Simulation summary

formula & space group & functional & result & expt. \\
\hline
zinc selenide & - & PBEsol & theoretical energy gap 1.23 eV & band gap = 2.7 eV (p-type) \\
potassium yttrium cadmium chloride (KYCd$_2$Cl$_8$) & Cm, No. 8 & PBEsol & length of lattice vector a 19.63 angstrom; length of lattice vector b 4.888 angstrom; lattice constant c 6.777 angstrom; mass density 3.250 g/cm³; mean nearest-neighbour distance 2.599 angstrom; β (conventional cell) 90.69 deg & - \\